Calculated properties

Ca3PBr3 in Pm-3m (-0.5% [001] uniaxial strain) was studied in HSEsol, where its calculated bandgap equals 2.5 eV. AuAg3Li4S4 in C2/m was studied in rev-vdW-DF2, where its calculated bandgap equals 1.6 eV. In experiments on InPO4 (Cmcm), the band gap is 3.8 eV. indium phosphate (InPO4) in I-4 was studied in N12, where its calculated bandgap equals 3.9 eV. TiTaSb in P4/nmm was studied in r²SCAN+D3(BJ)-ATM, where its calculated bandgap equals 0.0 eV. Within r²SCAN, NaYSTe in R3m (fixed YInSTe cell) is found to have a calculated bandgap of 1.8 eV. Within HSE, AlRbCl6 in P1 is found to have a calculated bandgap of 4.3 eV. Within GGA-PBEsol, WNb2C2 in R3m is found to have a calculated bandgap of 0.0 eV. SnTiSc2N in P4/mmm was studied in BEEF-vdW, where its calculated bandgap equals 0.0 eV. Within BEEF-vdW, sulfur dioxide (SO2) in Aea2 is found to have a calculated bandgap of 3.0 eV. AsNO in P32 (on the lattice of PNO) was studied in DD-RSH-CAM, where its calculated bandgap equals 5.3 eV. Sn2As2STe4 in P-3m1 (fixed Sn2Sb2STe4 cell) was studied in HSE, where its calculated bandgap equals 0.5 eV. Within HSE, K2GeSnBi2 in P3m1 (remark: doubtful: the gap is so narrow that the bands may be crossed or inverted) is found to have a calculated bandgap of 0.1 eV.